Task: estimate the vdW-DF result for the ZnIrSr2(11-20) surface (R3m) (d_slab = 6.5 Å) (remark: doubtful: it includes the strain energy of another functional's geometry).
Answer: surface energy σ 0.86 J m-2

Task: estimate the r²SCAN result for the PdLaMg(10-10) surface (P-62m) (d_slab = 13.2 Å).
Answer: surface energy σ 1.03 J m-2